Calculated properties

[r2SCAN+U] SnVO₅P [No. 2]: volume = 12.7 Å³ per atom
[r2SCAN+U] PdNiNaO₄ [No. 74]: μ_Ni = 1.07 μ_B
[r2SCAN] AgPd₄Sc₅ [No. 123]: energy width ΔE of the hyperbolic window = 0.00 eV, mean interband ε″ (800–2500 nm) = 12
[r2SCAN] Mn₆CN [No. 148]: ΔHf = -0.17 eV/atom
[r2SCAN] Ga4Al2Bi [C2/m]: 46 component of the elastic stiffness tensor in Voigt notation = -2.3 GPa
[r2SCAN+rVV10] BeLiRbI₄ [No. 11]: main component Vzz of the EFG tensor at Rb = -1.56 ×10²¹ V/m², electric field gradient asymmetry η at the rubidium nucleus = 0.26, absolute value of eQV_zz/h at the rubidium nucleus = 5.03 MHz, highest NQR transition frequency for Rb = 2.55 MHz, main component Vzz of the EFG tensor at Li = -0.085 ×10²¹ V/m², electric field gradient asymmetry η at the lithium nucleus = 0.44
[r2SCAN+rVV10] C₁₂H₁₇ClN₄O [No. 2]: 24 component of the elastic stiffness tensor in Voigt notation = -7.0 GPa, 25 component of the elastic stiffness tensor in Voigt notation = -2.4 GPa, 26 component of the elastic stiffness tensor in Voigt notation = -4.8 GPa, 34 component of the elastic stiffness tensor in Voigt notation = -0.3 GPa, 35 component of the elastic stiffness tensor in Voigt notation = 1.4 GPa, 36 component of the elastic stiffness tensor in Voigt notation = 1.3 GPa
[r2SCAN] TaHfCAs [No. 186]: Fermi-level DOS including spin-orbit effects = 0.12 per eV per atom